## (110)-oriented AlCuCoW surface [P4mm, tetragonal], film 3.9 angstroms in thickness
GGA-PBEsol results
surface formation energy: 2.2 J m-2

## neighborite (MgNaF3), (001) facet, film 8.0 angstroms in thickness
PBEsol+D3(BJ) results
ionization potential (IP): 8.0 eV

## NbHfC2 [R-3m, rhombohedral], Ti_Nb, sublattice concentration 1/7
r²SCAN results
substitution energy: -0.6 eV

## InAgTe2 [R3m, rhombohedral]
GGA-PBE results
theoretical VBM–CBM gap: 0.0 eV
observed: InAgTe2 (I-42d): band gap 0.93 eV

## SnZrC2 [P-4m2, tetragonal]
GGA-PBE results
V/N: 17 Å³ per atom

## W2Mo3 [C2/m], (100) surface, 12.9 Å film
GGA-PBE results
mean NN distance: 2.638 Å
extent of the slab's atomic coordinates along the surface normal: 11.29 Å
min. internuclear distance: 2.534 Å

## (010)-oriented NiPtSi2 surface [Pmc21, orthorhombic], film 11.7 angstroms in thickness
GGA-PBE results
electron work function: 4.7 eV

## AlInN2 [Cm, monoclinic], neutral In_i, 36-site supercell
HSE06+D4 results
theoretical largest eigenvalue gap in the neighborhood of the Fermi level: 0.829 eV
theoretical energy of the lowest unoccupied state relative to the highest occupied state: 0.000 eV
observed: Al0.5In0.5N (alloy, wurtzite, P63mc): optical gap 2.56 eV (film, sputtered on sapphire, degenerate n-type 10^20-10^21 cm-3, Burstein-Moss shifted)

## HgCd2Zn3S6 [P1, triclinic]
GLLB-SC results
electron effective mass: 0.17 m0

## ZrTi3N4 [Cmmm], neutral B interstitial, 32-atom cell, from the pure elements
SevenNet-0 (machine-learned potential) results
formation enthalpy: 3.1 eV

## Al2ScN3 [P-3m1, trigonal], C_N (next to 1 Al and 4 Sc), sublattice concentration 1/18
PW91 results
remark: doubtful: it includes the strain energy of another functional's geometry
substitution energy: 4.6 eV

## (100)-oriented MgCaH4 surface [P21/m, monoclinic], film 17.3 angstroms in thickness
PBE+D4 results
remark: doubtful: it includes the strain energy of another functional's geometry
surface formation energy: 0.8 J m-2

## YbMg2SbBi [P3m1, trigonal]
SevenNet-0 (machine-learned potential) results
formation energy: -0.6 eV/atom

## Ta3HfO8 [C2/m, monoclinic]
GGA-PBE results
remark: doubtful: it includes the strain energy of another functional's geometry
formation energy: -2.7 eV/atom

## Fe2Mn2NbTi [Cmc21, orthorhombic]
GGA-PBEsol results
near-Fermi-level density of states (DOS, window half-width ≈ 0.4 eV): 1.377 states/eV per atom

## (001)-oriented rock-salt MgS surface [Fm-3m, cubic], film 15.5 angstroms in thickness
GGA-PBEsol results
ionization potential (IP): 5.5 eV

## (110)-oriented CuAl surface [P4/mmm, tetragonal], film 6.0 angstroms in thickness
GGA-PBEsol results
electron work function: 4.6 eV

## ZnP2, (001) slab, approx. thickness 14 Å, Sb instead of the outermost P
revTPSS results
electron affinity χ: 3.1 eV

## (110)-oriented GeCSi4 surface [P-1, triclinic], film 13.8 angstroms in thickness
PET-OMAD-S (machine-learned potential) results
surface formation energy: 1.8 J m-2

## (11-20)-oriented wurtzite SiC surface, H-passivated thin film, t = 6.2 Å
LDA results
ionization potential (IP): 5.4 eV

## (110)-oriented zinc-blende GaAs surface [F-43m, cubic], film 6.0 angstroms in thickness
HSE03 results
ionization potential (IP): 5.3 eV
observed: ionisation energy 5.4 eV (single crystal, (110) face, cleaved surface, photoelectric yield spectra)

## InAl3Ga2P4As2 [Cm, monoclinic]
r²SCAN results
formation energy: -0.6 eV/atom

## ZrTiPd2Sn2 [P-4m2]
r²SCAN results
V/N: 21 Å³ per atom

## hexagonal GaTe [P63/mmc, hexagonal], free-standing 2D crystal, 1-layer
PBEsol+D3 results
electron affinity χ: 3.8 eV

## Al2GaIn2P5 [R3m, rhombohedral]
GGA-PBE results
formation energy: -0.4 eV/atom

## wurtzite GaN [P63mc, hexagonal]
revPBE+D3(BJ) results
remark: doubtful: it includes the strain energy of another functional's geometry
formation energy: -0.7 eV/atom
observed: formation enthalpy -0.85 eV/atom

## AlGa4P2As3 [Cm, monoclinic], Sb_As (site 2 of 3), sublattice concentration 1/9
SevenNet-l3i5 (machine-learned potential) results
substitution energy: 0.7 eV

## (010)-oriented MgCaSi surface [Pnma, orthorhombic], film 8.8 angstroms in thickness
GGA-PBE results
remark: doubtful: it includes the strain energy of another functional's geometry
surface formation energy: 1.1 J m-2

## AlGa2PAs2 [P3m1, trigonal]
PET-OMAD-S+D3(BJ) (machine-learned potential) results
VRH shear modulus G: 38.65 GPa
modulus of elasticity (Hill average): 99.05 GPa
second-order elastic constant C11: 136.1 GPa
second-order elastic constant C12: 49.72 GPa
second-order elastic constant C13: 41.16 GPa
second-order elastic constant C33: 143.4 GPa

## NiCoFe [P3m1, trigonal], neutral Ni_Fe, biaxially strained by +1.5% in the (0001) plane, cell of 27 atoms
GGA-PBE results
near-Fermi-level density of states (DOS, window half-width ≈ 0.4 eV): 1.205 states/eV per atom
spin polarization ratio near the Fermi energy: -65.97 %
cell spin magnetic moment: 42.36 μ_B
largest atomic spin magnetic moment: 2.598 μ_B

## Ga5P4As [R3m, rhombohedral]
HSE06 results
theoretical smallest direct gap: 2.190 eV
observed: GaP0.8As0.2 (alloy, F-43m): smallest direct gap 2.44 eV (polycrystal, 1e+17 carriers per cm³, 300 K, electroreflectance)

## W2Sn2S4TeSe3 [P3m1, trigonal]
rVV10 results
density: 6.614 g/cm3
mean NN distance: 2.614 Å
a: 3.535 Å
lattice constant c: 25.47 Å
mean nearest-neighbour (NN) distance of selenium for a coordination number of 3: 2.713 Å
mean nearest-neighbour (NN) distance of tellurium for a coordination number of 3: 2.781 Å